Simulation summary

Crystal	Symmetry	Case	Method	Remark	Result
ferroelectric SrBi₂Nb₂O₉	-	vacant niobium site, at the chemical potential limit most favorable to the defect	r2SCAN with HSE06 band edges	-	E_form at the VBM (q = +1) 4.60 eV; E_form at the VBM (q = 0) 5.37 eV; E_form at the VBM (q = -1) 6.71 eV; E_form at the VBM (q = -2) 8.50 eV; E_form at the VBM (q = -4) 12.59 eV; E_form at the VBM (q = -5) 13.89 eV
LiMg₂AtO₆	R3	-	r2SCAN	-	formation energy relative to the convex hull 80 meV atom⁻¹
HfPtAu	I4mm	-	r2SCAN	-	electric field gradient Vzz at Hf -0.67 ×10²¹ V/m²; size of the Hf NMR quadrupolar coupling CQ 54.6 MHz; highest NQR transition frequency for Hf 11.7 MHz; electric field gradient Vzz at Pt -17.6 ×10²¹ V/m²; quadrupole asymmetry parameter for platinum 0.00
Ag₂CdGeTe₂Se₂	Fmm2	-	r2SCAN+rVV10	-	rms vibrational amplitude of Se in the a direction at 298 K 0.128 angstrom; RMS atomic displacement (Se, b axis, 298 K) 0.168 angstrom; √⟨u_c²⟩ of Se at 298 K 0.141 angstrom
Pb(OH)I	Pnma	vacant hydrogen site	DD-RSH-CAM	-	charge-state transition level (1−/1+) referenced to the VBM 0.97 eV; charge-state transition level (1−/1+) under the CBM 3.26 eV
Ba₂IrGe (barium iridium germanide)	Cm	-	r2SCAN+rVV10	-	formation energy per atom -0.50 eV per atom
CuGa3As2Te2	P-4m2	-	GW (G₀W₀@r2SCAN)	-	calculated smallest direct gap 0.98 eV; calculated energy gap including spin-orbit interaction 0.86 eV; calculated minimum direct band gap with spin-orbit coupling 0.86 eV
Co3Cr3Te2O16	Cm	-	HSE06	-	calculated band-gap energy 1.32 eV
intermetallic Y₃AuSn₃	C2/m	-	r2SCAN	-	electric field gradient Vzz at Au 7.34 ×10²¹ V/m²; quadrupole asymmetry parameter for gold 0.41; size of the Au NMR quadrupolar coupling CQ 97.1 MHz; highest NQR transition frequency for Au 49.9 MHz
MgTa₂O₆ (magnesium tantalum oxide)	Pbcn	chlorine atom occupying an oxygen lattice site, 8d (0.08, 0.12, 0.59), at the defect's most favourable chemical potentials	r2SCAN with HSE06 band edges	further charges may be stable	formation energy (EF = Eg/2) 0.68 eV
CrO₃ (chromium oxide)	Ama2	vacant oxygen site, 4b site (0.25, 0.28, 0.13)	r2SCAN+rVV10 with HSE06 band edges	further charges may be stable	number of unpaired electrons in the +2 charge state 0.00; number of unpaired electrons in the +1 charge state 1; number of unpaired electrons in the 0 charge state 2
Ca8N4Se	F-43m	-	r2SCAN	-	polaron effective mass m*p (electron) 1.9 m₀; hole polaron effective mass 5.1 m₀